DFT (PBEsol) run on TiTlBr6 (#148) finished: elastic constant C33 = 36.69 GPa, elastic constant C44 = 12.56 GPa, Poisson's ratio (Hill average) = 0.263, longitudinal speed of sound in a polycrystal = 2.498 km/s, transverse speed of sound in a polycrystal = 1.416 km/s, elastic Debye temperature = 152.3 K
DFT (PBEsol) run on CuInBr4 (I-4) finished: elastic constant C33 = 18.16 GPa, elastic constant C44 = 8.86 GPa, Poisson's ratio (Hill average) = 0.215, longitudinal speed of sound in a polycrystal = 1.829 km/s, transverse speed of sound in a polycrystal = 1.102 km/s, elastic Debye temperature = 115.9 K